{"compound": "tetragonal Li2O (lithia)", "space_group": "P4_2/mnm, No. 136", "method": "r2SCAN", "enthalpy of formation [eV per atom]": -1.91, "experimental value": "Li2O (Fm-3m): formation enthalpy = -594 kJ/mol (298 K)"}
{"compound": "rhombohedral Cr2RuC", "space_group": "R3m, No. 160", "method": "r2SCAN", "enthalpy of formation [eV per atom]": 0.07}
{"compound": "monoclinic La2Ru2Al3", "space_group": "C2/m, No. 12", "method": "r2SCAN", "enthalpy of formation [eV per atom]": -0.57}
{"compound": "monoclinic Rh2Ir3Cu", "space_group": "C2/c, No. 15", "method": "r2SCAN", "enthalpy of formation [eV per atom]": 0.04}
{"compound": "monoclinic RbCoMnSe3", "space_group": "P2_1/m, No. 11", "method": "r2SCAN", "enthalpy of formation [eV per atom]": -0.81}
{"compound": "CaBi2Ta2O9", "space_group": "C2/m", "method": "r2SCAN", "enthalpy of formation [eV per atom]": -2.56}
{"compound": "triclinic Ag2GeAsSe4", "space_group": "P1, No. 1", "method": "r2SCAN", "enthalpy of formation [eV per atom]": -0.14}
{"compound": "Cs2PaU2S6", "space_group": "C2/m", "method": "r2SCAN+rVV10", "enthalpy of formation [eV per atom]": -1.81}
{"compound": "tetragonal Ni5Ga2Sb", "space_group": "I4/mmm, No. 139", "method": "r2SCAN", "enthalpy of formation [eV per atom]": -0.23}
{"compound": "monoclinic TlPrP2Se6", "space_group": "P2_1/c, No. 14", "method": "r2SCAN+rVV10", "enthalpy of formation [eV per atom]": -0.79}
{"compound": "triclinic Ag9BS6", "space_group": "P1, No. 1", "method": "r2SCAN", "enthalpy of formation [eV per atom]": -0.19}
{"compound": "orthorhombic Rb3U2O5F2", "space_group": "Cmcm, No. 63", "method": "r2SCAN+U", "enthalpy of formation [eV per atom]": -3.15}
{"compound": "monoclinic In2SnBi3", "space_group": "P2_1/m, No. 11", "method": "r2SCAN+rVV10", "enthalpy of formation [eV per atom]": 0.04}
{"compound": "AuZnGa2", "space_group": "P21/m", "method": "r2SCAN", "enthalpy of formation [eV per atom]": -0.10}
{"compound": "cubic ZrRu2", "space_group": "Fd-3m, No. 227", "method": "r2SCAN", "enthalpy of formation [eV per atom]": -0.36}
{"compound": "Ca2Au2Ge", "space_group": "C2/c", "method": "r2SCAN", "enthalpy of formation [eV per atom]": -0.74}
{"compound": "ThGe", "space_group": "Fm-3m", "method": "r2SCAN", "enthalpy of formation [eV per atom]": -0.91}
{"compound": "orthorhombic Sc4Rh3Ge", "space_group": "Pmmm, No. 47", "method": "r2SCAN", "enthalpy of formation [eV per atom]": -0.96}
{"compound": "orthorhombic La4PdPt3", "space_group": "Pmm2, No. 25", "method": "r2SCAN", "enthalpy of formation [eV per atom]": -1.17}
{"compound": "CeB2O4F", "space_group": "Pbca", "method": "r2SCAN+U", "enthalpy of formation [eV per atom]": -3.28}
{"compound": "rhombohedral MnSnF6", "space_group": "R-3, No. 148", "method": "r2SCAN+U", "enthalpy of formation [eV per atom]": -2.85}
{"compound": "monoclinic Rb2VW3O12", "space_group": "C2/m, No. 12", "method": "r2SCAN+U", "enthalpy of formation [eV per atom]": -2.31}
{"compound": "orthorhombic MnZrSnSe3", "space_group": "Cmcm, No. 63", "method": "r2SCAN+rVV10", "enthalpy of formation [eV per atom]": -0.91}
{"compound": "Ba8RhAs3I4", "space_group": "R-3m", "method": "r2SCAN+rVV10", "enthalpy of formation [eV per atom]": -1.56}
{"compound": "tetragonal TaNi12Ge3", "space_group": "P4/mmm, No. 123", "method": "r2SCAN", "enthalpy of formation [eV per atom]": -0.27}
{"compound": "monoclinic Hf4Ni2SbAs", "space_group": "Pm, No. 6", "method": "r2SCAN", "enthalpy of formation [eV per atom]": -0.69}
{"compound": "tetragonal Y2TiRh4As3", "space_group": "P-4m2, No. 115", "method": "r2SCAN", "enthalpy of formation [eV per atom]": -1.05}
{"compound": "triclinic Mn3Fe9C4", "space_group": "P1, No. 1", "method": "r2SCAN", "enthalpy of formation [eV per atom]": 0.13}
{"compound": "triclinic C14H9ClN4O5S", "space_group": "P-1, No. 2", "method": "r2SCAN+rVV10", "enthalpy of formation [eV per atom]": -0.11}
{"compound": "monoclinic HfFeZn11", "space_group": "C2/m, No. 12", "method": "r2SCAN", "enthalpy of formation [eV per atom]": -0.08}
{"compound": "In(SeO4)F", "space_group": "C2/m", "method": "r2SCAN", "enthalpy of formation [eV per atom]": -1.33}
{"compound": "Cu3Ag", "space_group": "R-3m", "method": "r2SCAN", "enthalpy of formation [eV per atom]": 0.11}